{"formula": "4H-silicon carbide", "case": "Y(Si) center, 4H phase, silicon k position, q = -1, 1×10²⁶ defects/m³, orientation-averaged, no scattering by free electrons or holes", "xc": "HSE06 (partly with r²SCAN force constants) + T-matrix and Boltzmann transport", "remark": "the same calculation in r2SCAN missed its lab check on dopants that give free carriers; the defect's scattering is probably a little low; from a small supercell, whose images affect the defect strongly", "relative reduction in κ_ph (300 K) [%]": 65, "Δ(1/κ) at 300 K [m K/kW]": 4.0}